HSE06 + spin-orbit coupling predicts that CB electrons in Ag2MgSe4Sn (No. 121) has a highest power factor over relaxation time (300 K) of 1.5 ×10¹⁰ W/(m K² s), a highest power factor over relaxation time (600 K) of 4.0 ×10¹⁰ W/(m K² s) and a highest power factor over relaxation time (900 K) of 8.0 ×10¹⁰ W/(m K² s).